{"formula": "barium strontium titanium oxide (BaSr3Ti4O12)", "sg": "#123", "xc": "r2SCAN meta-GGA", "mean electronic permittivity": 5.74}
{"formula": "silver magnesium indium telluride (AgMg2InTe4)", "sg": "#121", "xc": "r2SCAN meta-GGA", "mean electronic permittivity": 6.70, "mean static permittivity": 8.9, "mean polar phonon [meV]": 26, "mean phonon [meV]": 16}
{"formula": "ordered Hg0.5Zn0.5Se", "sg": "#31", "xc": "r2SCAN+rVV10 and r2SCAN", "mean electronic permittivity": 9.09}
{"formula": "Ba(NH3)2(BH4)2", "sg": "Pnc2", "xc": "r2SCAN+rVV10 and r2SCAN", "mean electronic permittivity": 2.49}